{"formula": "RC for the gas-phase protolysis RuOF4 + (CH3)3CNH2 → RuO((CH3)3CNH)F3 + HF", "case": "multiplicity = 1", "xc": "ωB97X-D3(BJ)", "entropy relative to the separated reactants at 298 K and 1 bar [J/(mol K)]": -177.4, "Hirshfeld charge of the first reactant fragment [e]": -0.32}
{"formula": "the reactant complex of the gas-phase oxidative addition NiCl2 + SiHCl3 → NiH(SiCl3)Cl2", "case": "triplet", "xc": "ωB97X-D3(BJ)", "entropy relative to the separated reactants at 298 K and 1 bar [J/(mol K)]": -126.2, "additional inter-reactant Ni–Cl bond distance [Å]": 2.42, "MBO of the extra Ni–Cl bond between the two reactants": 0.38, "Hirshfeld charge of the first reactant fragment [e]": -0.18, "net spin population on the first reactant fragment": 1.94}
{"formula": "the reactant complex of the gas-phase abstraction Ti(CH3)Cl3 + H → Ti(CH2)Cl3 + H2", "case": "doublet", "xc": "ωB97X-D3(BJ)", "entropy relative to the separated reactants at 298 K and 1 bar [J/(mol K)]": -56.3, "Hirshfeld charge of the first reactant fragment [e]": -0.02, "net spin population on the first reactant fragment": 0.03}
{"formula": "product complex of the gas-phase protolysis Ni(CH2CHCH2)Cp + CH3SH → Ni(CH2CHCH2)(CH3S) + CpH", "case": "multiplicity = 1", "xc": "ωB97X-D3(BJ)", "entropy relative to the separated reactants at 298 K and 1 bar [J/(mol K)]": -164.0, "Hirshfeld charge of the first reactant fragment [e]": 0.19}
{"formula": "intermediate of the gas-phase ligand exchange Hf(N(CH3)2)4 + SiH2Cl2 → Hf(N(CH3)2)3Cl + SiH2ClN(CH3)2", "case": "singlet state, old and new bonds both present", "xc": "ωB97X-D3(BJ)", "entropy relative to the separated reactants at 298 K and 1 bar [J/(mol K)]": -201.9, "Hirshfeld charge of the first reactant fragment [e]": 0.18}
{"formula": "intermediate in the gas-phase ligand-exchange reaction ScBr3 + BCl3 → ScBr2Cl + BBrCl2", "case": "singlet state, old and new bonds both present", "xc": "ωB97X-D3(BJ)", "entropy relative to the separated reactants at 298 K and 1 bar [J/(mol K)]": -156.9, "additional inter-reactant Sc–Cl bond distance [Å]": 2.66, "MBO of the extra Sc–Cl bond between the two reactants": 0.39, "Hirshfeld charge of the first reactant fragment [e]": 0.01}
{"formula": "pre-reaction complex of the gas-phase protolysis Sc(OH)Br2 + H2O → Sc(OH)2Br + HBr", "case": "multiplicity = 1", "xc": "ωB97X-D3(BJ)", "entropy relative to the separated reactants at 298 K and 1 bar [J/(mol K)]": -132.5, "Hirshfeld charge of the first reactant fragment [e]": -0.25}
{"formula": "product complex of the gas-phase abstraction Rh(cod)Cp + F → Rh(cyclo[CH2CH2CHCHCH2CHCHCH])Cp + HF", "case": "doublet; cod: 1,5-cyclooctadiene", "xc": "ωB97X-D3(BJ)", "entropy relative to the separated reactants at 298 K and 1 bar [J/(mol K)]": -102.0, "Hirshfeld charge of the first reactant fragment [e]": 0.23, "net spin population on the first reactant fragment": 1.00}
{"formula": "pre-reaction complex of the gas-phase protolysis Zn(C2H5)(NH2) + NH3 → Zn(NH2)2 + C2H6", "case": "multiplicity = 1", "xc": "ωB97X-D3(BJ)", "entropy relative to the separated reactants at 298 K and 1 bar [J/(mol K)]": -134.6, "Hirshfeld charge of the first reactant fragment [e]": -0.19}
{"formula": "reaction intermediate of Ni(CO)3 + HBr → NiHBr(CO)3 (oxidative addition, gas phase)", "case": "singlet state, old and new bonds both present", "xc": "ωB97X-D3(BJ)", "entropy relative to the separated reactants at 298 K and 1 bar [J/(mol K)]": -119.4, "Hirshfeld charge of the first reactant fragment [e]": -0.06}
{"formula": "pre-reaction complex of the gas-phase protolysis Ta(NH2)2F3 + NH3 → Ta(NH2)3F2 + HF", "case": "multiplicity = 1", "xc": "ωB97X-D3(BJ)", "entropy relative to the separated reactants at 298 K and 1 bar [J/(mol K)]": -138.5, "Hirshfeld charge of the first reactant fragment [e]": -0.26}
{"formula": "intermediate of the gas-phase ligand exchange NiCp(NO) + AlH3 → NiH(NO) + AlH2Cp", "case": "singlet state, old and new bonds both present", "xc": "ωB97X-D3(BJ)", "remark": "spin-contaminated", "entropy relative to the separated reactants at 298 K and 1 bar [J/(mol K)]": -121.8, "additional inter-reactant Ni–Al bond distance [Å]": 2.72, "MBO of the extra Ni–Al bond between the two reactants": 0.25, "Hirshfeld charge of the first reactant fragment [e]": 0.14, "absolute net spin population of the first-reactant fragment": 0.04}
{"formula": "entrance-channel complex for gas-phase formation of Ni(SiClF2)Cl from NiCl2 and SiF2 by insertion", "case": "S = 1", "xc": "ωB97X-D3(BJ)", "entropy relative to the separated reactants at 298 K and 1 bar [J/(mol K)]": -144.6, "additional inter-reactant Ni–F bond distance [Å]": 2.12, "MBO of the extra Ni–F bond between the two reactants": 0.24, "Hirshfeld charge of the first reactant fragment [e]": 0.05, "net spin population on the first reactant fragment": 1.93}
{"formula": "the reactant complex of the gas-phase protolysis WOF4 + PH3 → WO(PH2)F3 + HF", "case": "singlet", "xc": "ωB97X-D3(BJ)", "entropy relative to the separated reactants at 298 K and 1 bar [J/(mol K)]": -138.7, "Hirshfeld charge of the first reactant fragment [e]": -0.23}